Crystal; Case; Theory; Remark; Highest occupied level relative to that of the polar Pca2_1 phase, aligned at the anions [eV]; Anion-aligned conduction band edge, with the polar Pca21 phase's conduction band edge as zero [eV]
t-Hf0.5Zr0.5O2:Pb (P42/nmc) with 9.38% Pb on the cation sublattice and 4.69% charge-compensating V_O on the O sublattice; 0 GPa, Zr15Hf14Pb3O61 quasirandom supercell, single configuration; HSE06 on r2SCAN+rVV10 geometries; "not checked against measurements; the tetragonal cell is distorted, and is tetragonal only on average"; 0.27; 0.57
P42/nmc ZrO2 containing 6.25 cation% Sn and non-compensating O vacancies on 1.56% of the O sublattice; 0 GPa, Zr30Sn2O63 quasirandom supercell, single configuration; HSE06 on r2SCAN+rVV10 geometries; not checked against measurements; 0.03; 0.45
tetragonal (P42/nmc) ZrO2 with Lu on 3.12% of the cation sites and Nb on 3.12% of the cation sites; stress-free, one quasi-random Zr30LuNbO64 cell; HSE06 on r2SCAN+rVV10 geometries; not checked against measurements; -0.17; 0.13
tetragonal (P42/nmc) Hf0.5Zr0.5O2:Ga,F with Ga at a cation-site fraction of 6.25% and F at an anion-site fraction of 3.12%; 0 GPa, Hf15Zr15Ga2O62F2 quasirandom supercell, single configuration; HSE06 on r2SCAN+rVV10 geometries; not checked against measurements; -0.12; 0.07
antipolar orthorhombic (Pbca) ZrO2 with Ca on 3.12% of the cation sites and Ta on 6.25% of the cation sites; stress-free, one quasi-random Zr29Ta2CaO64 cell; HSE06 on r2SCAN+rVV10 geometries; not checked against measurements; -0.09; -0.13
t-Hf0.5Zr0.5O2 (space group P42/nmc) co-doped with 12.5% Al and 6.25% Ti on cation sites plus 3.12% compensating V_O per O site; 0 GPa, Hf13Zr13Al4Ti2O62 quasirandom supercell, single configuration; HSE06 on r2SCAN+rVV10 geometries; "not checked against measurements; a more distorted form of the stress-free polar phase is lower"; -0.11; 0.17
vacancy-compensated Cd-doped HfO2 in the antipolar Pbca structure, 3.12% Cd on cation sites, 1.56% V_O on O sites; 0 GPa, Hf31CdO63 quasirandom supercell, single configuration; HSE06 on r2SCAN+rVV10 geometries; not checked against measurements; -0.09; 0.06
HfO2, orthorhombic Pbca, antipolar, V_O site fraction 3.12%, uncompensated; Hf32O62 periodic cell, no epitaxial constraint, relaxed lattice; HSE06 on r2SCAN+rVV10 geometries; not checked against measurements; -0.03; 0.06